Simulation summary

1. silver (Ag) [R-3m], (11-20) facet, t_film = 5.7 Å: CHGNet 0.3.0 (machine-learned potential) specific surface energy 0.6 J m-2 [measured: Ag (Fm-3m): mean surface energy = 1.1 J/m²]
2. awaruite (Ni3Fe), (111) facet, t_film = 8.2 Å: PET-OMat-S (machine-learned potential) specific surface energy 2.1 J m-2
3. K2NiF4-type Sr2CrO4 (001), t_film = 6.4 Å: PBE specific surface energy 0.6 J m-2
4. α-lithium metaborate (010), t_film = 6.6 Å: PET-OMat-S (machine-learned potential) specific surface energy 0.6 J m-2
5. Sc5N4P (001) [I4/m], t_film = 9.5 Å: PBEsol (remark: doubtful: it includes the strain energy of another functional's geometry) specific surface energy 0.8 J m-2
6. PdNiSi2 (100) [Pmn2_1], t_film = 6.8 Å: SevenNet-0 (machine-learned potential) specific surface energy 1.0 J m-2
7. α-Zr [P63/mmc], (0001) surface, 7.7 Å film: PBEsol specific surface energy 1.8 J m-2 [measured: Zr (α (hcp), P63/mmc): mean surface energy = 1.9 J/m²]
8. Mn3Ir (10-10) [P6_3/mmc], t_film = 8.8 Å: PET-OMAD-S (machine-learned potential) specific surface energy 3.0 J m-2
9. rocksalt magnesium sulfide (001) [Fm-3m], t_film = 10.4 Å: SCAN specific surface energy 0.5 J m-2
10. wurtzite gallium nitride (10-10) [P6_3mc], t_film = 11.0 Å: MACE-MPA-0+D3(BJ) (machine-learned potential) specific surface energy 1.9 J m-2
11. WMo [Cmmm], (010) surface, 8.9 Å film: RPBE (remark: doubtful: it includes the strain energy of another functional's geometry) specific surface energy 2.8 J m-2
12. marcasite iron ditelluride (010) [Pnnm], t_film = 6.2 Å: PET-OMat-S (machine-learned potential) specific surface energy 0.6 J m-2
13. CsRbSiBrI5 (010) [Imm2], t_film = 15.9 Å: MS2 (remark: doubtful: it includes the strain energy of another functional's geometry) specific surface energy 0.1 J m-2
14. hcp Co [P63/mmc], (0001) surface, 9.9 Å film: PBEsol specific surface energy 2.5 J m-2 [measured: Co (β (HCP), P63/mmc): mean surface energy = 2.1 J/m²]
15. TaNbC2 (100) [C2/m], t_film = 4.4 Å: PET-OMat-S (machine-learned potential) specific surface energy 1.4 J m-2
16. titanium monoselenide (TiSe) [P6_3/mmc], (10-10) facet, t_film = 5.8 Å: PBEsol specific surface energy 0.8 J m-2
17. lead fluoride (PbF2) [Fm-3m], (111) facet, t_film = 3.4 Å: LDA (remark: doubtful: it includes the strain energy of another functional's geometry) specific surface energy 0.5 J m-2
18. Au3In [Pmmn], (100) surface, 9.4 Å film: PBE (remark: doubtful: it includes the strain energy of another functional's geometry) specific surface energy 0.5 J m-2
19. In [P63/mmc], (0001) surface, 13.8 Å film: PBEsol (remark: doubtful: it includes the strain energy of another functional's geometry) specific surface energy 0.5 J m-2 [measured: In (I4/mmm): mean surface energy = 0.63 J/m² (generally measured just below melting point)]
20. YTh3 (111) [Pm-3m], t_film = 5.7 Å: MACE-MPA-0 (machine-learned potential) specific surface energy 0.9 J m-2
21. In3Al2As2Sb3 (100) [Imm2], t_film = 8.9 Å: SevenNet-l3i5 (machine-learned potential) specific surface energy 0.4 J m-2
22. AlCu (101) [P4/mmm], t_film = 10.7 Å: PW91 (remark: doubtful: it includes the strain energy of another functional's geometry) specific surface energy 0.5 J m-2
23. gamma-TiCu (100) [P4/nmm], t_film = 6.3 Å: PBEsol (remark: doubtful: it includes the strain energy of another functional's geometry) specific surface energy 2.3 J m-2
24. Pt2SiGe (010) [Pmc2_1], t_film = 18.3 Å: PBE specific surface energy 1.6 J m-2
25. Sr2CaF6 (11-20) [P-3m1], t_film = 3.9 Å: LDA specific surface energy 0.6 J m-2
26. ditantalum boride (Ta2B) [Pbcn], (001) facet, t_film = 8.4 Å: PBE (remark: doubtful: it includes the strain energy of another functional's geometry) specific surface energy 3.2 J m-2
27. GeSiO4 (010) [Cmmm], t_film = 9.2 Å: MACE-MPA-0 (machine-learned potential) specific surface energy 1.1 J m-2
28. Al2Cu [Immm], (001) surface, 16.6 Å film: PET-MAD-S 1.6 (machine-learned potential) specific surface energy 1.2 J m-2
29. RuRhCoAl3 (010) [Amm2], t_film = 6.2 Å: LDA (remark: doubtful: it includes the strain energy of another functional's geometry) specific surface energy 2.6 J m-2
30. InAl2Sb3 (100) [I-4m2], t_film = 8.9 Å: PET-OMat-S (machine-learned potential) specific surface energy 0.5 J m-2
31. SnGeO4 (001) [P2_1/c], t_film = 7.4 Å: PBEsol specific surface energy 1.5 J m-2
32. HfZrC2 [P4/mmm], (110) surface, 4.6 Å film: rev-vdW-DF2 (remark: doubtful: it includes the strain energy of another functional's geometry) specific surface energy 2.1 J m-2